Computed values

* AuCd-type NbPt: DFT-r2SCAN Bader volume averaged over Nb sites 13.2 Å³, Bader volume averaged over Pt sites 19.3 Å³
* paraelectric SbSI (space group Pnma): r²SCAN+rVV10 Bader volume averaged over Sb sites 22.9 Å³, Bader volume averaged over S sites 26.2 Å³, Bader volume averaged over I sites 41.0 Å³
* orthorhombic Mg<sub>14</sub>ZnCrO<sub>16</sub> (magnesium zinc chromium oxide) (space group Pmmm): r²SCAN+U Bader volume averaged over Mg sites 4.5 Å³, Bader volume averaged over Zn sites 8.3 Å³, Bader volume averaged over Cr sites 9.2 Å³, Bader volume averaged over O sites 13.8 Å³
* C12H12FeO6 (space group P21/c): r²SCAN+rVV10 Bader volume averaged over Fe sites 9.0 Å³, Bader volume averaged over H sites 5.1 Å³, Bader volume averaged over C sites 10.2 Å³, Bader volume averaged over O sites 15.0 Å³
* Sr2Pd5Sb2 (space group P4/mmm): DFT-r2SCAN Bader volume averaged over Sr sites 18.3 Å³, Bader volume averaged over Pd sites 22.2 Å³, Bader volume averaged over Sb sites 24.9 Å³
* hexagonal ScIrSn intermetallic (space group P-62m): DFT-r2SCAN Bader volume averaged over Sc sites 10.7 Å³, Bader volume averaged over Ir sites 25.5 Å³, Bader volume averaged over Sn sites 20.2 Å³
* La3Ir2 (space group R-3): DFT-r2SCAN Bader volume averaged over La sites 24.2 Å³, Bader volume averaged over Ir sites 30.4 Å³
* monoclinic Hf<sub>2</sub>AgGa<sub>3</sub> intermetallic (space group Cm): DFT-r2SCAN Bader volume averaged over Hf sites 15.8 Å³, Bader volume averaged over Ag sites 19.7 Å³, Bader volume averaged over Ga sites 17.8 Å³
* trigonal RbSnSbI<sub>6</sub> (space group P312): r²SCAN+rVV10 Bader volume averaged over Rb sites 30.4 Å³, Bader volume averaged over Sn sites 25.3 Å³, Bader volume averaged over Sb sites 23.3 Å³, Bader volume averaged over I sites 54.2 Å³
* monoclinic C<sub>10</sub>H<sub>8</sub>Br<sub>2</sub>N<sub>2</sub>Pb (space group C2/c): r²SCAN+rVV10 Bader volume averaged over N sites 14.0 Å³, Bader volume averaged over H sites 6.6 Å³, Bader volume averaged over Pb sites 26.0 Å³, Bader volume averaged over C sites 10.5 Å³, Bader volume averaged over Br sites 42.5 Å³
* tetragonal Cr<sub>3</sub>RhIr<sub>4</sub> intermetallic (space group I4/mmm): DFT-r2SCAN Bader volume averaged over Cr sites 9.4 Å³, Bader volume averaged over Rh sites 13.9 Å³, Bader volume averaged over Ir sites 16.8 Å³
* triclinic Y<sub>4</sub>MgRh<sub>3</sub>O<sub>12</sub> (yttrium magnesium rhodium oxide) (space group P-1): DFT-r2SCAN Bader volume averaged over Y sites 11.9 Å³, Bader volume averaged over Mg sites 4.3 Å³, Bader volume averaged over Rh sites 11.3 Å³, Bader volume averaged over O sites 11.8 Å³
* tetragonal LiScVF<sub>6</sub> (lithium scandium vanadium fluoride) (space group P4<sub>2</sub>nm): r²SCAN+U Bader volume averaged over Li sites 3.0 Å³, Bader volume averaged over Sc sites 8.2 Å³, Bader volume averaged over V sites 10.4 Å³, Bader volume averaged over F sites 14.2 Å³
* monoclinic KGeAsTe<sub>3</sub> (space group P2<sub>1</sub>/m): r²SCAN+rVV10 Bader volume averaged over K sites 22.5 Å³, Bader volume averaged over Ge sites 21.3 Å³, Bader volume averaged over As sites 19.5 Å³, Bader volume averaged over Te sites 41.7 Å³
* cubic Ti<sub>2</sub>MoZn intermetallic (space group Fm-3m): DFT-r2SCAN Bader volume averaged over Ti sites 10.9 Å³, Bader volume averaged over Mo sites 23.1 Å³, Bader volume averaged over Zn sites 17.1 Å³
* monoclinic K<sub>2</sub>PbS<sub>2</sub> (potassium lead sulfide) (space group P2<sub>1</sub>/c): r²SCAN+rVV10 Bader volume averaged over K sites 22.7 Å³, Bader volume averaged over Pb sites 32.2 Å³, Bader volume averaged over S sites 37.4 Å³